Simulation summary

We ran PBEsol on Si: the Si(001) surface with 1 Cl, 3 Ge and 2 Si added, structure 66a23a and found that its E − E_initial is -0.39 eV.
We ran PBEsol on HfO2: monoclinic HfO2 with 1 Al added, and 1 Hf and 2 O removed, in charge state +1, structure abcc74 and found that its E − E_initial is -0.28 eV.
When 4H-SiC with 4 C added and 1 Si removed (q = −2, structure 948391) is calculated with PBEsol, the E − E_initial is -5.57 eV.
We ran r²SCAN on SiO2: α-quartz with 1 B and 2 N added, and 1 O and 1 Si removed, structure 57e462 and found that its E − E_initial is -1.93 eV.